Simulation summary

crystal	space group	case	method	remark	principal ²⁹Si hyperfine value (smallest in size) [MHz]	principal ²⁹Si hyperfine value (middle in size) [MHz]	principal ²⁹Si hyperfine value (largest in size) [MHz]
4H-carborundum	P63mc	B_C–Cl_C pair, 4H polytype, charge -1, spin 1/2, on the hexagonal site of C and the quasi-cubic site of C, about C1 symmetry, nucleus: Si with 4 C at 1.89 to 1.90 Å and 1 Si at 2.64 Å, 2.64 Å from the atom with the most spin	HSE	the isotropic part lacks core polarization	-11.4	-11.5	-15.6